tetragonal GdTaSi (space group P4/nmm, tetragonal) by r2SCAN → orbital-resolved DOS at E$_F$ for Gd 5d (eV⁻¹ per Gd atom) 0.22, orbital-resolved DOS at E$_F$ for Gd 4f (eV⁻¹ per Gd atom) 0.005, orbital-resolved DOS at E$_F$ for Ta 5d (eV⁻¹ per Ta atom) 0.42, orbital-resolved DOS at E$_F$ for Si 3p (eV⁻¹ per Si atom) 0.048
tetragonal Rh$_4$Pt$_5$Zn (space group P4/mmm, tetragonal) by r2SCAN → orbital-resolved DOS at E$_F$ for Rh 4d (eV⁻¹ per Rh atom) 1.68, orbital-resolved DOS at E$_F$ for Pt 5d (eV⁻¹ per Pt atom) 1.03, orbital-resolved DOS at E$_F$ for Zn 3d (eV⁻¹ per Zn atom) 0.015
orthorhombic Pd$_8$GaAl$_2$ (space group Immm, orthorhombic) by r2SCAN → orbital-resolved DOS at E$_F$ for Pd 4d (eV⁻¹ per Pd atom) 0.22, orbital-resolved DOS at E$_F$ for Ga 4s (eV⁻¹ per Ga atom) 0.11, orbital-resolved DOS at E$_F$ for Ga 4p (eV⁻¹ per Ga atom) 0.23, orbital-resolved DOS at E$_F$ for Al 3p (eV⁻¹ per Al atom) 0.28
monoclinic Ag$_2$NiBr$_6$ (space group P2$_1$/c, monoclinic) by r²SCAN+U+rVV10 → orbital-resolved DOS at E$_F$ for Ag 4d (eV⁻¹ per Ag atom) 0.44, orbital-resolved DOS at E$_F$ for Ni 3d (eV⁻¹ per Ni atom) 0.031, orbital-resolved DOS at E$_F$ for Br 4p (eV⁻¹ per Br atom) 0.41
monoclinic ordered PdSn$_{0.5}$Si$_{0.5}$ (space group P2$_1$/m, monoclinic) by r2SCAN → orbital-resolved DOS at E$_F$ for Pd 4d (eV⁻¹ per Pd atom) 0.17, orbital-resolved DOS at E$_F$ for Sn 5s (eV⁻¹ per Sn atom) 0.081, orbital-resolved DOS at E$_F$ for Sn 5p (eV⁻¹ per Sn atom) 0.30, orbital-resolved DOS at E$_F$ for Si 3p (eV⁻¹ per Si atom) 0.31
orthorhombic Co$_3$Ir$_5$ (space group Cmmm, orthorhombic) by r2SCAN → orbital-resolved DOS at E$_F$ for Co 3d (eV⁻¹ per Co atom) 0.83, orbital-resolved DOS at E$_F$ for Ir 5d (eV⁻¹ per Ir atom) 0.81
hexagonal Sc$_6$PdSb$_2$ (space group P$\bar{6}$2m, hexagonal) by r2SCAN → orbital-resolved DOS at E$_F$ for Sc 3d (eV⁻¹ per Sc atom) 0.90, orbital-resolved DOS at E$_F$ for Pd 4d (eV⁻¹ per Pd atom) 0.12, orbital-resolved DOS at E$_F$ for Sb 5s (eV⁻¹ per Sb atom) 0.010, orbital-resolved DOS at E$_F$ for Sb 5p (eV⁻¹ per Sb atom) 0.066
orthorhombic Au$_5$Zn$_6$ (space group Immm, orthorhombic) by r2SCAN → orbital-resolved DOS at E$_F$ for Au 5d (eV⁻¹ per Au atom) 0.064, orbital-resolved DOS at E$_F$ for Zn 3d (eV⁻¹ per Zn atom) 0.005
monoclinic Ca$_5$Rh$_2$ (space group C2/m, monoclinic) by r2SCAN → orbital-resolved DOS at E$_F$ for Ca 3d (eV⁻¹ per Ca atom) 0.43, orbital-resolved DOS at E$_F$ for Rh 4d (eV⁻¹ per Rh atom) 0.32
CrCuGa2 (space group P4/mmm) by r2SCAN → orbital-resolved DOS at E$_F$ for Cr 3d (eV⁻¹ per Cr atom) 0.64, orbital-resolved DOS at E$_F$ for Cu 3d (eV⁻¹ per Cu atom) 0.10, orbital-resolved DOS at E$_F$ for Ga 4s (eV⁻¹ per Ga atom) 0.038, orbital-resolved DOS at E$_F$ for Ga 4p (eV⁻¹ per Ga atom) 0.22
Sc3Pd2Ga (space group P4/mmm) by r2SCAN → orbital-resolved DOS at E$_F$ for Sc 3d (eV⁻¹ per Sc atom) 0.73, orbital-resolved DOS at E$_F$ for Pd 4d (eV⁻¹ per Pd atom) 0.25, orbital-resolved DOS at E$_F$ for Ga 4s (eV⁻¹ per Ga atom) 0.031, orbital-resolved DOS at E$_F$ for Ga 4p (eV⁻¹ per Ga atom) 0.38
Mg4ZnGa2 (space group R-3m) by r2SCAN → orbital-resolved DOS at E$_F$ for Zn 3d (eV⁻¹ per Zn atom) 0.011, orbital-resolved DOS at E$_F$ for Ga 4s (eV⁻¹ per Ga atom) 0.040, orbital-resolved DOS at E$_F$ for Ga 4p (eV⁻¹ per Ga atom) 0.77